Within r2SCAN+rVV10, Br3CsMg (P63/mmc) is found to have an electrons per atom (filled shells, Cs 5p) of 6.0, a band centre from the valence band top (filled shells, Cs 5p) of -6.62 eV, an electrons per atom (filled shells, Br 4p) of 5.7 and a band centre from the valence band top (filled shells, Br 4p) of -1.35 eV. Within r²SCAN, Ga9Rh2Sr3 (Immm) is found to have an electrons per atom (filled shells, Rh 4d) of 8.5, a band centre from the Fermi level (filled shells, Rh 4d) of -2.27 eV, an electrons per atom (filled shells, Ga 4s) of 1.2, a band centre from the Fermi level (filled shells, Ga 4s) of -6.36 eV, an electrons per atom (filled shells, Ga 4p) of 2.3 and a band centre from the Fermi level (filled shells, Ga 4p) of -2.96 eV. Within r²SCAN, Cu5Pd6Se (Immm) is found to have an electrons per atom (filled shells, Pd 4d) of 9.4, a band centre from the Fermi level (filled shells, Pd 4d) of -2.90 eV, an electrons per atom (filled shells, Cu 3d) of 9.8, a band centre from the Fermi level (filled shells, Cu 3d) of -2.18 eV, an electrons per atom (filled shells, Se 4p) of 4.2 and a band centre from the Fermi level (filled shells, Se 4p) of -5.74 eV. Within r²SCAN, ordered Zr2CoAs0.5P0.5 (Pm) is found to have an electrons per atom (filled shells, As 4p) of 3.8, a band centre from the Fermi level (filled shells, As 4p) of -4.09 eV, an electrons per atom (filled shells, P 3p) of 3.8 and a band centre from the Fermi level (filled shells, P 3p) of -4.23 eV. AgKO4P (Pna21) was studied in r²SCAN, where its electrons per atom (filled shells, O 2p) equals 5.0 and its band centre from the valence band top (filled shells, O 2p) equals -3.25 eV. B5Pd2Pt12 (C2/m) was studied in r²SCAN, where its electrons per atom (filled shells, Pd 4d) equals 9.2, its band centre from the Fermi level (filled shells, Pd 4d) equals -2.92 eV, its electrons per atom (filled shells, Pt 5d) equals 8.9, its band centre from the Fermi level (filled shells, Pt 5d) equals -3.64 eV, its electrons per atom (filled shells, B 2p) equals 2.5 and its band centre from the Fermi level (filled shells, B 2p) equals -5.59 eV. Within r²SCAN, BaCu3Zn9 (C2/m) is found to have an electrons per atom (filled shells, Ba 5p) of 6.0, a band centre from the Fermi level (filled shells, Ba 5p) of -13.13 eV, an electrons per atom (filled shells, Cu 3d) of 9.8, a band centre from the Fermi level (filled shells, Cu 3d) of -3.22 eV, an electrons per atom (filled shells, Zn 3d) of 10 and a band centre from the Fermi level (filled shells, Zn 3d) of -7.57 eV. Within r²SCAN, K2PaSi3O9 (P63/m) is found to have an electrons per atom (filled shells, Si 3p) of 0.9, a band centre from the valence band top (filled shells, Si 3p) of -8.10 eV, an electrons per atom (filled shells, O 2p) of 5.0 and a band centre from the valence band top (filled shells, O 2p) of -6.33 eV. Within r2SCAN+rVV10, C7H4Cl2O (P21/c) is found to have an electrons per atom (filled shells, Cl 3p) of 5.0 and a band centre from the valence band top (filled shells, Cl 3p) of -2.97 eV. C11H10N2O2 (Cc) was studied in r2SCAN+rVV10, where its electrons per atom (filled shells, N 2p) equals 3.7 and its band centre from the valence band top (filled shells, N 2p) equals -3.86 eV. BaCr2NiO8 (R-3) was studied in r2SCAN+U, where its electrons per atom (filled shells, Ba 5p) equals 5.9, its band centre from the valence band top (filled shells, Ba 5p) equals -10.64 eV, its electrons per atom (filled shells, Ni 3d) equals 8.1, its band centre from the valence band top (filled shells, Ni 3d) equals -2.32 eV, its electrons per atom (filled shells, Cr 3d) equals 3.9 and its band centre from the valence band top (filled shells, Cr 3d) equals -3.93 eV. I3La3N2 (Cmcm) was studied in r2SCAN+rVV10, where its electrons per atom (filled shells, I 5p) equals 5.2 and its band centre from the valence band top (filled shells, I 5p) equals -2.65 eV.